crystal	symmetry	system	functional	remark	result
Mn2FeCo	R3m	(11-20) surface, 3.6 Å film	DFT (PBEsol)	doubtful: the cells may be in different spin or electronic states, so their differences needn't come from the stated change	DOS within ~0.2 eV of E_F 1.098 states/eV per atom; spin polarization ratio near the Fermi energy 0.73 %
In3Al2P5	C2/m	(100) surface, 16.2 Å film	SOGGA	doubtful	DOS within ~0.2 eV of E_F 0.295 states/eV per atom
ZrAgAl(11-20) surface	P63/mmc	9.1 Å film	DFT (LDA)	-	DOS within ~0.2 eV of E_F 1.049 states/eV per atom
TbIr2Ge2	-	(100) film, about 8 Å thick	DFT (PBEsol)	-	DOS within ~0.2 eV of E_F 1.747 states/eV per atom; spin polarization ratio near the Fermi energy -75.11 %; largest local magnetic moment (spin contribution) 5.844 Bohr magnetons
ScPt2Si2(100) surface	P4/nmm	11.6 Å film	DFT (PBEsol)	-	DOS within ~0.2 eV of E_F 0.498 states/eV per atom
V5Mo	C2/m	-	DFT (r2SCAN)	-	DOS within ~0.2 eV of E_F 1.373 states/eV per atom
Ag2In3	C2/m	-	HSEsol	-	DOS within ~0.2 eV of E_F 0.321 states/eV per atom
ScMnSi	-	(100)-cut slab, about 8 Å thick (on the ordered crystal's own axes), with Cr for the outermost Mn	DFT (r2SCAN)	-	DOS within ~0.2 eV of E_F 0.655 states/eV per atom; spin polarization ratio near the Fermi energy 18.85 %; largest local magnetic moment (spin contribution) 3.125 Bohr magnetons
CuPtSb(110) surface	F-43m	6.4 Å film	r2SCAN+SOC	-	DOS within ~0.2 eV of E_F 0.383 states/eV per atom
Ta2W3	R-3m	(10-11) surface, 15.0 Å film	DFT (PBEsol)	-	DOS within ~0.2 eV of E_F 0.646 states/eV per atom
NiAl2(100) surface	C2/m	6.4 Å film	DFT (PBEsol)	doubtful	DOS within ~0.2 eV of E_F 0.487 states/eV per atom
Z-phase NbCrN	-	-	r2SCAN+rVV10	-	DOS within ~0.2 eV of E_F 0.370 states/eV per atom
Ta6VFe	I4/mmm	(100) surface, 11.2 Å film	GAM	-	DOS within ~0.2 eV of E_F 1.183 states/eV per atom
HfTi4C5(110) surface	I4/m	9.8 Å film	hybrid DFT (HSE06)	-	DOS within ~0.2 eV of E_F 0.097 states/eV per atom
HfZrO	P3m1	-	WC	-	DOS within ~0.2 eV of E_F 0.272 states/eV per atom; average v_F 5.709 10⁵ m/s
ScZrInGa	P4mm	(110) surface, 8.7 Å film	DFT (r2SCAN)	-	DOS within ~0.2 eV of E_F 0.861 states/eV per atom
L12 ScRh3	-	-	hybrid DFT (HSE06)	-	DOS within ~0.2 eV of E_F 0.619 states/eV per atom; average v_F 5.471 10⁵ m/s
HfPtSi2(010) surface	Pmn21	5.7 Å film	DFT (r2SCAN)	doubtful	DOS within ~0.2 eV of E_F 0.355 states/eV per atom
ε-Ti2N	-	-	DFT (PBEsol)	-	DOS within ~0.2 eV of E_F 0.477 states/eV per atom
Pt2B	-	(10-11)-cut slab, about 10 Å thick, with Au for the outermost Pt	DFT (PBEsol)	-	DOS within ~0.2 eV of E_F 0.298 states/eV per atom
Ti6Bi2P	P-62m	-	r2SCAN+D3(BJ)	-	DOS within ~0.2 eV of E_F 0.851 states/eV per atom
IrCo7Ni2	C2/m	-	PBEsol+SOC	-	DOS within ~0.2 eV of E_F 1.245 states/eV per atom; largest local magnetic moment (spin contribution) 1.720 Bohr magnetons; maximum absolute site-resolved orbital moment m_orb 0.084 Bohr magnetons
MnFe3Ni2(001) surface	C2/m	5.2 Å film	DFT (r2SCAN)	-	DOS within ~0.2 eV of E_F 0.712 states/eV per atom; spin polarization ratio near the Fermi energy -60.08 %; largest local magnetic moment (spin contribution) 3.843 Bohr magnetons
CaRhSi(100) surface	P4/nmm	8.2 Å film	rev-vdW-DF2	-	DOS within ~0.2 eV of E_F 0.584 states/eV per atom